a 6-atom Cu cluster on monolayer 1T-SnS2, lowest form found, unreacted with the surface by rev-vdW-DF2 (remark: the same calculation in r2SCAN+rVV10 missed its lab check; a much lower form may have been missed; a larger cell may hold a lower, longer shape; rests on an intact structure that is metastable against reacting with the surface) -> reaction energy for dissociation into adsorbed fragments of 3 and 3 atoms 1.50 eV
Cu(111)-supported Ta6 cluster, most stable structure located, not reacted with the substrate by PBEsol (remark: the same calculation in r2SCAN+rVV10 missed its lab check; a larger cell may hold a lower, longer shape; rests on an intact structure that is metastable against reacting with the surface) -> reaction energy for dissociation into adsorbed fragments of 3 and 3 atoms 3.17 eV
cluster of 6 Ni atoms on the clean β-Mo2N(001) surface, most stable structure located, not reacted with the substrate by RPBE (remark: the same calculation in r2SCAN+rVV10 missed its lab check; rests on an intact structure that is metastable against reacting with the surface) -> reaction energy for dissociation into adsorbed fragments of 3 and 3 atoms 0.05 eV
Rh_6 on single-layer MoS2, most stable structure located, not reacted with the substrate by PBEsol (remark: the same calculation in r2SCAN+rVV10 missed its lab check; rests on an intact structure that is metastable against reacting with the surface) -> reaction energy for dissociation into adsorbed fragments of 3 and 3 atoms 1.60 eV
Ru_6 on clean TiC(100), most stable structure located, not reacted with the substrate by r2SCAN+rVV10 (remark: this method missed its lab check; rests on an intact structure that is metastable against reacting with the surface) -> reaction energy for dissociation into adsorbed fragments of 3 and 3 atoms 3.71 eV
6-atom nickel cluster adsorbed on θ-TaN(0001) whose next N sites are all filled by NH, most stable structure located, not reacted with the substrate by RPBE (remark: the same calculation in r2SCAN+rVV10 missed its lab check; a much lower form may have been missed; a larger cell may hold a lower, longer shape; rests on an intact structure that is metastable against reacting with the surface; an idealized termination) -> reaction energy for dissociation into adsorbed fragments of 3 and 3 atoms 1.77 eV